(100)-oriented orthorhombic cadmium diphosphide surface (No. 33) | the study of adsorption in HSE06 (starting from r²SCAN's structures) | E_ads of CO (HSE06) -0.18 eV
monoclinic Nb4ZrCu8Y3Sr8O32 (No. 8) | r²SCAN | crystal density 5.88 g cm⁻³ | decomposition energy (negative if stable) 39 meV per atom | cohesive energy of the solid 5.84 eV/atom | electronic DOS g(EF) 0.08 per eV per atom